{"compound": "wurtzite BeS", "space_group": "P63mc", "method": "r²SCAN", "V/N [Å^3/atom]": 14.5}
{"compound": "CdZnSe2", "space_group": "P-4m2", "method": "HSEsol", "ΔHf [eV per atom]": -0.78}
{"compound": "TiPb3O6", "space_group": "Cmc2_1, No. 36", "method": "r2SCAN+rVV10", "ΔHf [eV per atom]": -1.76}
{"compound": "Ge4TeS3", "space_group": "Pmn21", "method": "r2SCAN+rVV10", "V/N [Å^3/atom]": 22.9}
{"compound": "Rh2CaSi", "space_group": "Pnma, No. 62", "system": "(110) facet", "method": "r²SCAN", "γ_surf [J m⁻²]": 1.30}
{"compound": "AgPt4", "space_group": "R-3m, No. 166", "system": "(01-15) facet", "method": "r²SCAN", "γ_surf [J m⁻²]": 1.52}
{"compound": "BiInBa", "space_group": "Pnma, No. 62", "method": "r2SCAN+rVV10", "V/N [Å^3/atom]": 35.9}
{"compound": "GaSb (gallium antimonide)", "method": "r2SCAN+rVV10, at 300 K with vibrations", "phonon-corrected volume V at room temperature from the r2SCAN meta-GGA [Å^3/atom]": 28.61}
{"compound": "Pt3La4Te", "space_group": "Cmcm, No. 63", "method": "r²SCAN", "K0 [GPa]": 73}
{"compound": "zinc-blende CdTe", "space_group": "F-43m", "method": "the study of doping limits (r2SCAN, against HSE06's band edges)", "EF − EV at the p-type doping limit [eV]": -0.24, "n-type pinning energy below the CBM [eV]": -0.43, "lower of the n-type and p-type doping limits [eV]": -0.43}
{"compound": "In2Cu2SeS3", "space_group": "C2, No. 5", "system": "(001) facet", "method": "r²SCAN", "γ_surf [J m⁻²]": 0.50}
{"compound": "TlGd2", "space_group": "P6_3/mmc, No. 194", "method": "r²SCAN", "ΔHf [eV per atom]": -0.39}